Formula & Symmetry & Case & Functional & Remark & Activation energy for Ta-vacancy-mediated diffusion at equilibrium under Ta-rich conditions, referenced to the most stable site [eV] & Activation energy for Ta-vacancy-mediated diffusion at equilibrium under C-rich conditions, referenced to the most stable site [eV] \\
\hline
Ta2C & P-3m1 & dissolved La, rich limits set by the pure elements or spontaneous vacancies, ignoring other compounds & optB86b-vdW on r2SCAN geometries & the same calculation in r2SCAN missed its lab check & 7.50 & 6.51 \\